Simulation summary

- Bi7Pb2Se [R3m, No. 160]: r²SCAN+rVV10 ⟨ε2^inter⟩ (λ = 800–2500 nm) 63.2, mean absorption cross section per unit volume of a small sphere in water at wavelengths from 700 to 1350 nm 2.3 μm² per μm³, mean absorption cross section per unit volume of a small sphere in water at wavelengths from 400 to 700 nm 10.8 μm² per μm³